Calculated properties

| Compound | Symmetry | Method | Result |
|---|---|---|---|
| Fe4HfRh | F-43m | r2SCAN | imaginary part of the dielectric constant due to interband transitions at 0.5 eV 41; imaginary part of the dielectric constant due to interband transitions at 0.75 eV 43; imaginary part of the dielectric constant due to interband transitions at 1 eV 68; imaginary part of the dielectric constant due to interband transitions at 1.25 eV 40; imaginary part of the dielectric constant due to interband transitions at 1.5 eV 40; imaginary part of the dielectric constant due to interband transitions at 2 eV 28 |
| C10H14O4Pd | P21/c | r2SCAN+rVV10 shifted to the HSE06 gap | refractive index at 7° from [001] at a wavelength of 589 nm 1.70; refractive index along the b axis at 589 nm 1.84; refractive index at 589 nm nearly parallel to a* 1.96 |
| GeO8Rb3Tl3 | R-3m | r2SCAN | calculated bandgap 1.21 eV |
| MnNb2Ti | I4/mmm | r2SCAN | shear modulus G 51.2 GPa; elastic modulus 140 GPa; Poisson coefficient 0.37; ρ_calc 7.61 g/cm³; bulk modulus 174 GPa; universal anisotropy index (5G_V/GR + KV/KR − 6) 1.2 |
| Se2Te | C2 | r2SCAN+rVV10 | calculated minimum direct energy gap 0.83 eV; calculated band gap in the presence of spin-orbit coupling 0.70 eV |
| SnTa5 | Cmmm | r2SCAN | cell volume per atom 18.4 Å3/atom |
| Li3Nb4O12 | P1 | r2SCAN | elastic constant C44 51.0 GPa; elastic constant C55 63.1 GPa; elastic constant C66 69.4 GPa; elastic constant C14 1.2 GPa; elastic constant C15 -1.1 GPa; elastic constant C16 -10.5 GPa |
| ordered Mn2Ga0.5Al2.5 | C2/m | r2SCAN | Drude plasma energy ħΩ_p 3.96 eV; root-mean-square Fermi velocity 4.74 ×10⁵ m/s; ρ0 × λ 16.5 ×10⁻¹⁶ Ω m²; smallest principal plasma frequency 2.80 eV; largest principal value of ωp 4.43 eV; ρ0λ along the best axis 13.0 ×10⁻¹⁶ Ω m² |
| GaGeNRa2 | P21/m | r2SCAN+rVV10 | Bader partial charge averaged over Ra sites 1.34 e; Bader partial charge averaged over Ga sites 0.31 e; Bader partial charge averaged over Ge sites -1.25 e; Bader partial charge averaged over N sites -1.74 e |
| Li2NiO6Rh2 | C2/m | r2SCAN+U | Drude plasma energy ħΩ_p 0.88 eV; root-mean-square Fermi velocity 1.03 ×10⁵ m/s; ρ0 × λ 71.8 ×10⁻¹⁶ Ω m²; smallest principal plasma frequency 0.56 eV; largest principal value of ωp 1.15 eV; ρ0λ along the best axis 48.5 ×10⁻¹⁶ Ω m² |
| ordered In0.5Ga0.5F3 | P-31c | r2SCAN | shear modulus G 35.0 GPa; elastic modulus 83.5 GPa; Poisson coefficient 0.19; ρ_calc 4.92 g/cm³; bulk modulus 42.8 GPa; universal anisotropy index (5G_V/GR + KV/KR − 6) 1.3 |
| AuSbSe3Sr | P21/m | r2SCAN+rVV10 | Bader partial charge averaged over Sr sites 1.49 e; Bader partial charge averaged over Au sites -0.04 e; Bader partial charge averaged over Sb sites 1.02 e; Bader partial charge averaged over Se sites -0.83 e |